Within PBE0-D3(BJ)//ωB97X-D3(BJ) (ωB97X-V for some structures), the exchange reaction W(CH3)F5(g) + Al(CH3)3(g) → W(CH3)2F4(g) + Al(CH3)2F(g) (remark: not checked against measurements) is found to have an enthalpy of the singlet transition state for step 2 of 2 relative to the separated reactants at 298 K of -84.4 kJ mol⁻¹.